GGA-PBEsol run on V₆N (space group P-31m) finished: formation energy from the elements = -0.32 eV/atom
r²SCAN run on SnCaBa₂Te₄ (space group P2/m) finished: formation energy from the elements = -1.56 eV/atom
AM05 run on Al₂CO (space group R-3m) finished: formation energy from the elements = -1.20 eV/atom
r²SCAN-L run on Hf2GaC (space group R3m) (remark: doubtful: it includes the strain energy of another functional's geometry) finished: formation energy from the elements = -0.80 eV/atom
PET-OMat-S+D3(BJ) (machine-learned potential) run on AlCuI₄ (space group I-4) finished: formation energy from the elements = -0.76 eV/atom
HSE run on In₂AlBaGe (space group Imm2) finished: formation energy from the elements = -0.32 eV/atom
HSE run on ZrMg₂O₄ (space group C2/m) finished: formation energy from the elements = -3.12 eV/atom
SevenNet-0 (machine-learned potential) run on Ca3ZnAl3Sn2 (space group P-62m) finished: formation energy from the elements = -0.44 eV/atom
HSE run on ScPdAs (space group F-43m) finished: formation energy from the elements = -1.27 eV/atom
r²SCAN run on YGeS (space group P4/nmm) finished: formation energy from the elements = -1.55 eV/atom
OFR2 run on Pt₃W₂ (space group I4/mmm) finished: formation energy from the elements = -0.24 eV/atom
LDA run on ordered TiSi₀.₅Ge₀.₅ (space group Cmmm) finished: formation energy from the elements = -0.58 eV/atom
r²SCAN+SOC run on ZnBe₆S₂Se₅ (space group R3m) (remark: doubtful: it includes the strain energy of another functional's geometry) finished: formation energy from the elements = -0.97 eV/atom
HSE run on RbPCl₆ (space group C2/m) finished: formation energy from the elements = -0.99 eV/atom
r²SCAN run on PtGdZnGe₂ (space group I-4m2) finished: formation energy from the elements = -0.72 eV/atom
HSE run on ordered Hg₀.₂₅Mg₀.₇₅S₀.₇₅Te₀.₂₅ (space group R3m) (remark: doubtful: it includes the strain energy of another functional's geometry) finished: formation energy from the elements = -1.14 eV/atom